crystal  space group  system  method  result
Si3Ge  P-4m2  -  PBE  volume 21.1 Å³ per atom
Ga2Al2PAs3  P-4m2, No. 115  +0.5% biaxial strain parallel to (001)  optB88-vdW  mean electron effective mass 0.10 electron masses